SeTe7W4 in Pm
functional: r2SCAN
calculated Eg^dir: 0.922 eV

AlAs4Ga2In in Cm
functional: LDA
remark: doubtful: the gap is so narrow that the bands may be crossed or inverted
calculated Eg^dir: 0.048 eV